Computed values

Ag5Cu2 in I4/mmm, Au substituting for Ag (site 3 of 3), 1 in 25 | r2SCAN | substitution energy -0.23 eV